DFT results

methylated amorphous SiO2 (a model of SiOCH), with 2.8 Si-CH3 and 1.4 OH per nm², (cyclopentadienyl)trimethoxohafnium adsorbed, 1.45 nm² cell; transition-state theory on r²SCAN+rVV10 (remark: not checked against measurements; one patch of a glass that a learned potential made; the slab may have a lower form); Arrhenius activation energy of molecular desorption (250 °C) 0.99 eV; log10 of the prefactor of molecular desorption in s⁻¹ (250 °C) 21.7; log10 of the rate constant of molecular desorption in s⁻¹ (150 °C) 9.8; log10 of the rate constant of molecular desorption in s⁻¹ (250 °C) 12.1
GaN in P63mc, slip by 1/3[1-100] on (0001), in the glide set, with 10×10²⁰ free holes per cm³; PBEsol on r²SCAN geometries (remark: not checked against measurements); unstable stacking fault energy (relaxed only along the normal) 1686 mJ/m²; fault energy after the whole slip (relaxed only along the normal) 43.0 mJ/m²
one W atom on a free-standing trigonal-prismatic (1H) MoS2 monolayer with two adjacent S top-bottom pairs missing; RPBE on r²SCAN+rVV10 geometries (remark: the same calculation in r2SCAN+rVV10 missed its lab check); binding energy (at its deepest site, against the free atom, positive if bound) 5.79 eV; energy relative to the free atom (at the transition state for passing through) -3.58 eV; energy relative to an adatom on the pristine sheet (at its deepest site) -4.49 eV; energy relative to an adatom on the pristine sheet (at the transition state for passing through) -2.28 eV
amorphous In-Ga-Zn oxide (In:Ga:Zn = 3:1:2), Ga atom (bonded to 5 O; 3.18 Å from the defect) at an O vacancy holding one H (charge +1; as H on metal; the missing O was bonded to 2 In and 1 Ga; nearest metals In at 2.0 Å, In at 2.4 Å, Ga at 2.4 Å, Ga at 3.2 Å and Zn at 3.5 Å); LAK on r²SCAN geometries (remark: such values missed their lab check; a learned potential made the glass); quadrupole coupling C_Q of ⁷¹Ga -18.8 MHz